Simulation summary

triclinic C34H30N4O2 (P-1) by r2SCAN+rVV10 → electron effective mass at 3° from [10−1] 4.1 m_e, electron effective mass at 10° from [1−11] 17 m_e
orthorhombic CsIO3 (Pmn21) by r2SCAN → electron effective mass along the c axis 0.50 m_e, electron effective mass along the a axis 0.59 m_e, effective mass of electrons along the crystallographic b axis 1.3 m_e
C18H14MnN8O4 (P-1) by r2SCAN+rVV10 → electron effective mass at 9° from [1−10] 2.0 m_e, electron effective mass at 8° from [110] 4.8 m_e
triclinic C12H30N8O6Pt (P-1) by r2SCAN+rVV10 → electron effective mass at 19° from [111] 1.1 m_e, electron effective mass at 14° from [11−1] 2.6 m_e, electron effective mass at 13° from [1−10] 12 m_e
Ho2CuGe4O12 (P-1) by r2SCAN → electron effective mass at 13° from [1−10] 4.3 m_e, conduction-band effective mass at 6° from the normal to the (001) plane 10 m_e, electron effective mass at 10° from [110] 33 m_e
PaO2Br (Cmcm) by r2SCAN+rVV10 → electron effective mass along the c axis 8.4 m_e, electron effective mass along the a axis 15 m_e
triclinic Sr3B6O11(OH)2 (P-1) by r2SCAN → m_e* at 14° from the (010) plane normal 0.59 m_e, CB effective mass m_e* at 30° from the a* direction 0.61 m_e, electron effective mass at 10° from [10−1] 0.70 m_e
monoclinic AuIr(SO4)2 (C2/m) by r2SCAN → conduction-band effective mass along the [101] axis 0.60 m_e, effective mass of electrons along the crystallographic b axis 0.62 m_e
LiSrP (P-6m2) by r2SCAN → electron mass m* in the basal (ab) plane 1.2 m_e, electron effective mass along the c axis 0.68 m_e
trigonal CsRbB2Cl8 (P-3) by r2SCAN+rVV10 → electron mass m* in the basal (ab) plane 0.48 m_e, electron effective mass along the c axis 0.44 m_e
monoclinic InTeS (P21/c) by r2SCAN+rVV10 → CB effective mass m_e* at 43° from the a* direction 0.22 m_e, electron effective mass m_e* at 43° from c 0.24 m_e, effective mass of electrons along the crystallographic b axis 0.74 m_e
monoclinic NaLiV2O6 (C2/c) by r2SCAN → electron effective mass along the c axis 2.0 m_e, effective mass of electrons along the crystallographic b axis 7.2 m_e, electron effective mass perpendicular to the bc plane 10 m_e